With r2SCAN, we obtain for Sr2Cu2PAs [P-6m2] a D(E) averaged from about 0.2 eV below to about 0.2 eV above E$_{F}$ of 0.065 states/eV per atom. Calculations on Al$_{4}$BAs$_{4}$Sb [R3m, #160] with PBEsol yield an enthalpy of formation of -0.11 eV atom⁻¹. With r2SCAN, we obtain for MoRu [Pm-3m] (remark: doubtful) a volume of 15.0 Å³/atom. Calculations on KSr$_{2}$NSe [P4/mmm, #123] with PBEsol yield a volume of 26.4 Å³/atom.